First-principles data

At the HSE level, double perovskite Cs2AgAsCl6 shows a theoretical E_gap of 2.1 eV.
According to HSE, C3H5N3S [P21/c] has a theoretical E_gap of 4.4 eV.
At the r²SCAN+rVV10 level, Na2PbTeSe [Cmcm] shows a theoretical E_gap of 0.8 eV.
At the HSE level, BaEuF5 [C2/c] shows a theoretical E_gap of 5.3 eV.
At the HSE level, C12H12F12 [P-1] shows a theoretical E_gap of 8.1 eV.
At the HSE level, CeTiF6 [Immm] shows a theoretical E_gap of 3.1 eV.
According to HSE, CaMn4O8 [R-3m] has a theoretical E_gap of 0.8 eV.
At the HSE level, Y6GeSe4 [Cmcm] shows a theoretical E_gap of 0.0 eV.